DFT results

| compound | system | method | remark | result |
|---|---|---|---|---|
| adsorbate-free Pt (111) facet | surface Pt atom (bonded to 9 Pt, and to C of the adsorbate; 0.1 Å above the adsorbate-free surface's top heavy atom; one of 2 alike) beside the adsorbed product of the step CoCp(CO)2 → Co(C5H5)(CO)* + CO*, θ = 0.94 nm⁻² | r2SCAN on r2SCAN+rVV10 geometries | not fully relaxed in its magnetic state; the product may have lower forms | Bader charge of Pt (ground state) 0.04 e; Bader charge of Pt (with the core hole, counting its charge) 0.09 e; range of the initial-state Pt 4f7/2 shifts over the like atoms (highest less lowest) 0.26 eV |
| one Pt atom on free-standing single-layer 1H-MoS2 with 2 S vacancies at nearest separation across the two faces, at +4% (tensile) biaxial strain | at the relaxed adatom position | r2SCAN+rVV10 | - | Bader charge of Pt -0.48 e; Hirshfeld moment of Pt 0.00 μB; net spin moment 0.0 μB; shortest Pt-Mo distance 2.60 Å |